Calculated properties

## Mo₃GeSi₅ (Imm2, orthorhombic), (0 1 0) surface, 4.8 Å thick film
GGA-PBEsol results
calculated band gap E_g: 0.00 eV

## Y₂IrNi (P2₁/m, monoclinic), (0 1 0) surface, 6.1 Å thick film
r²SCAN results
calculated band gap E_g: 0.00 eV

## Ta₂Nb₂MoP₅ (P6̄m2, hexagonal), bismuth substitutional on tantalum, 1/6 substitution
HSE results
remark: doubtful: it includes the strain energy of another functional's geometry
substitution energy E_sub: 6.04 eV

## KTaO₃ (potassium tantalate) (R3̄, rhombohedral), (112̄0) surface, 5.4 Å thick film
MACE-MPA-0 (machine-learned potential) results
E_surf: 0.41 J m-2

## CaLa2Au6 (P6/mmm)
r²SCAN results
near-Fermi-level density of states (DOS, window half-width ≈ 0.4 eV): 0.589 states/eV per atom

## Al₂Si₂TeSe (P2/m, monoclinic)
DFT-LDA results
calculated band gap E_g: 0.92 eV

## PtAg₈ (I4/mmm, tetragonal), lithium substitutional on silver (next to 10 Ag and 2 Pt), 1/24 substitution
HSE12s results
near-Fermi-level density of states (DOS, window half-width ≈ 0.4 eV): 0.188 states/eV per atom

## Ba₄SrAu (P2₁/m, monoclinic), gallium substitutional on gold, 1/4 substitution
r²SCAN results
largest local magnetic moment (spin contribution): 0.127 μ_B

## CsCl-type LiTl, (1 1 0) surface, 21.7 Å thick film
mBEEF results
WF: 3.67 eV

## InSb₂AlAs₄ (I4̄, tetragonal)
GGA-PBEsol results
heat of formation: 0.14 eV atom⁻¹

## AgAlO₂ (silver aluminate) (I4̄2d, tetragonal), (1 1 0) surface, 8.7 Å thick film
DFT-LDA results
calculated minimum direct energy gap: 1.165 eV

## Zr₂Mo₂C₃ (R3m, rhombohedral)
HSE results
near-Fermi-level density of states (DOS, window half-width ≈ 0.2 eV): 0.510 states/eV per atom

## ZrNb₄Mn₅ (P4/mmm, tetragonal), (1 1 0) surface, 8.6 Å thick film
HSE results
calculated band gap E_g: 0.00 eV

## IrNiSe₄ (C2/m, monoclinic), neutral vacancy on the selenium sublattice (next to 2 Ir and 1 Ni), vs. pure elements, 36 atoms/cell
N12 results
remark: doubtful: it includes the strain energy of another functional's geometry
ΔE_f: 1.46 eV

## BeHgS₂ (I4̄2d, tetragonal)
PBEsol+D3(BJ) results
remark: doubtful: it includes the strain energy of another functional's geometry
heat of formation: -0.70 eV atom⁻¹

## SnGeSe₂ (Cm, monoclinic), neutral germanium antisite on the selenium site (site 1 of 8), periodic cell with 48 atoms
HSE results
calculated E_gap (HOMO-LUMO): 0.000 eV

## In₃Se₄ (C2/m, monoclinic), (1 1 0) surface, 3.8 Å thick film
HSE03 results
remark: doubtful: a missing or small moment may come from starting with too little spin, or none
calculated band gap E_g: 0.00 eV
experiment: In3Se4 (phase not stated): optical gap 0.55 eV (approximate, self-doped n-type)

## Nb₃Si₂ (P4/mbm, tetragonal)
TASK results
remark: doubtful: the average over energy may be far from the value at the Fermi level itself, and can even change the other way
near-Fermi-level density of states (DOS, window half-width ≈ 0.4 eV): 0.505 states/eV per atom

## YCoAl5 (P4/mmm), Fe substituting for Co, 16.7% Fe
HSE results
near-Fermi-level density of states (DOS, window half-width ≈ 0.4 eV): 0.246 states/eV per atom

## K₂ZrF₆ (potassium hexafluorozirconate) (C2/c, monoclinic)
GGA-PBEsol results
heat of formation: -3.43 eV atom⁻¹

## Hf₃Ti₃TeS₅Se₆ (P3, trigonal), distant dopant pair
mBEEF results
remark: doubtful: it includes the strain energy of another functional's geometry
defect pairing energy (negative when pairing is favourable): -0.504 eV

## CaIn2 (P63/mmc), Ag substituting for In, 25% Ag
r²SCAN results
lattice parameter a: 4.893 angstrom
unit-cell edge length c: 7.535 angstrom
average of the 10 shortest interatomic distances from the doping site: 3.183 angstrom
ΔV/V (per-atom volumes): -3.956 %

## Hf₅Si₃ (P6₃/mcm, hexagonal), ruthenium substitutional on silicon, 1/12 substitution
optPBE-vdW results
near-Fermi-level density of states (DOS, window half-width ≈ 0.4 eV): 0.619 states/eV per atom

## Sn₇Ge₆Si₃ (Pm, monoclinic), indium substitutional on tin (site 1 of 7), 1/14 substitution
DFT-LDA results
remark: doubtful: it includes the strain energy of another functional's geometry
substitution energy E_sub: 0.32 eV